Within DD-RSH-CAM, substitutional Nb on the Al site in Al2SbAs (space group P-4m2, tetragonal) (chemically ordered alloy) is found to have a shortest Nb–As separation, defect charge +1 of 2.52 Å, a Nb dopant offset from the lattice site at q = +1 of 0.21 Å, a shortest Nb–As separation, defect charge 0 of 2.57 Å and a Nb dopant offset from the lattice site at q = 0 of 0.13 Å.